* monoclinic (P21/c) Hf0.5Zr0.5O2 with Sc on 6.25% of the cation sites and H on 3.12% of the anion sites, stress-free, one quasi-random Hf15Zr15Sc2O62H2 cell: r2SCAN+rVV10 effective coordination number of O 3.5, average bond length of O 2.132 angstrom, effective coordination number of H 2.9, average bond length of H 2.136 angstrom
* Ga-substituted Pbca Hf0.5Zr0.5O2 (antipolar orthorhombic), Ga/(all cations) = 12.5%, compensating O vacancy site fraction = 3.12%, clamped to the polar phase's (111) plane at 0% biaxial strain, in its own lowest orientation, one quasi-random Hf14Zr14Ga4O62 cell: r2SCAN+rVV10 effective coordination number of O 3.3, average bond length of O 2.118 angstrom
* polar orthorhombic (Pca21) Hf0.5Zr0.5O2 with Sr on 3.12% of the cation sites, compensating vacancies on 1.56% of the O sites and uncompensated vacancies on 1.56% of the O sites, stress-free, one quasi-random Zr16Hf15SrO62 cell: r2SCAN+rVV10 effective coordination number of O 3.4, average bond length of O 2.137 angstrom
* zinc blende Al0.75Sc0.25N with C on 2.08% of the anion sites and O on 2.08% of the anion sites, stress-free, one quasi-random Al36Sc12CN46O cell: r2SCAN+rVV10 effective coordination number of O 3.6, average bond length of O 1.957 angstrom, effective coordination number of C 4.0, average bond length of C 1.943 angstrom
* zinc blende Al0.75Sc0.25N with C on 4.17% of the anion sites and O on 4.17% of the anion sites, stress-free, one quasi-random Al36Sc12C2N44O2 cell: r2SCAN+rVV10 effective coordination number of O 3.8, average bond length of O 1.984 angstrom, effective coordination number of C 4.0, average bond length of C 1.942 angstrom
* cation-deficient rocksalt Zn0.67Mg0.33O with 4.17% Hf and 4.17% compensating vacancies on the cation sublattice, stress-free, one quasi-random Zn28Mg16Hf2O48 cell: r2SCAN+rVV10 effective coordination number of O 5.6, average bond length of O 2.110 angstrom
* orthorhombic antipolar Hf0.75Zr0.25O2 (space group No. 61, Pbca) containing silicon on 6.25% of its cation sites, stress-free, one quasi-random Hf23Zr7Si2O64 cell: r2SCAN+rVV10 effective coordination number of O 3.2, average bond length of O 2.088 angstrom
* rock salt Zn0.67Mg0.33O with Sc on 12.5% of the cation sites and compensating vacancies on 6.25% of the cation sites, stress-free, one quasi-random Zn23Mg16Sc6O48 cell: r2SCAN+rVV10 effective coordination number of O 5.4, average bond length of O 2.107 angstrom
* Ge/Ce co-doped tetragonal ZrO2 (P42/nmc) with 3.12% Ge and 3.12% Ce on the cation sites, stress-free, one quasi-random Zr30GeCeO64 cell: r2SCAN+rVV10 effective coordination number of O 3.2, average bond length of O 2.136 angstrom
* t-phase Hf0.5Zr0.5O2 (P42/nmc) doped with 12.5% Ta (cation-site basis) and 6.25% N (anion-site basis), stress-free, one quasi-random Hf14Zr14Ta4O60N4 cell: r2SCAN+rVV10 (remark: the tetragonal cell is distorted, and is tetragonal only on average; the atoms moved further after the cell was relaxed, which leaves some stress) effective coordination number of O 3.2, average bond length of O 2.128 angstrom, effective coordination number of N 3.0, average bond length of N 2.054 angstrom